Computed values

PET-OMat-S+D3(BJ) (machine-learned potential) predicts that nickel on the palladium site (Ni<sub>Pd</sub>) (site 1 of 3) in Ti<sub>5</sub>Pd<sub>3</sub>Si<sub>8</sub> (space group Pm) (1 in every 6 substituted) has a substitution energy E<sub>sub</sub> of 0.3 eV.
LDA predicts that Cl substituting for Te (site 1 of 2) in W2SSeTe2 (space group P3m1) (1 in 8) (remark: doubtful: it includes the strain energy of another functional's geometry) has a substitution energy E<sub>sub</sub> of -0.5 eV.
optB88-vdW gives arsenic on the germanium site (As<sub>Ge</sub>) in GeSi<sub>2</sub> (space group P-3m1) (1 in every 8 substituted) (remark: doubtful: it includes the strain energy of another functional's geometry) a substitution energy E<sub>sub</sub> of 0.7 eV.
PBE+D3(BJ) predicts that arsenic on the sulfur site (As<sub>S</sub>) (site 1 of 2) in SnSTe (space group P3m1) (1 in every 8 substituted) has a substitution energy E<sub>sub</sub> of 1.0 eV.
r²SCAN predicts that thallium on the tin site (Tl<sub>Sn</sub>) (site 1 of 3) in Sn<sub>3</sub>Ge<sub>5</sub> (space group P3m1) (1 in every 12 substituted) (remark: doubtful: it includes the strain energy of another functional's geometry) has a substitution energy E<sub>sub</sub> of 0.9 eV.
PET-OMat-S (machine-learned potential) gives indium on the hafnium site (In<sub>Hf</sub>) in HfTe<sub>2</sub> (space group Fd-3m) (1 in every 16 substituted) a substitution energy E<sub>sub</sub> of 2.1 eV.
LDA predicts that germanium on the silicon site (Ge<sub>Si</sub>) in 3R-CaSi<sub>2</sub> (space group R-3m) ((0001)-oriented, in-plane biaxial strain of -1.2%, 1 of 32 sites doped) (remark: doubtful: it includes the strain energy of another functional's geometry) has a substitution energy E<sub>sub</sub> of -0.1 eV.
MACE-MPA-0+D3(BJ) (machine-learned potential) predicts that sulfur on the selenium site (S<sub>Se</sub>) (site 1 of 3) in In<sub>2</sub>Ga<sub>2</sub>Se<sub>3</sub>Te (space group P3m1) (1 in every 12 substituted) has a substitution energy E<sub>sub</sub> of -0.1 eV.